Calculated properties

When a surface Hf atom (bonded to 6 O, and to Ru of the adsorbate; 1.9 Å below the adsorbate-free surface's top heavy atom) beside the adsorbed product of the step O-H* + Ru(EtCp)2 → O-Ru(EtCp)* + EtCpH on HfO₂(1̄11) (monoclinic, hydroxylated, 2.3 terminal OH nm⁻² + 2.3 bridging OH nm⁻²) (coverage 0.76 per nm²) is calculated with r²SCAN ΔSCF on r²SCAN+rVV10 geometries (remark: its lab check passed, but had no case like this; its calibration, in a metal, may not carry over; the product may have lower forms; less sure for a transition metal in a compound), the core-level Hf 4f7/2 binding energy (from the vacuum level of the adsorbate-free surface, calibrated to one measured line) is 20.98 eV.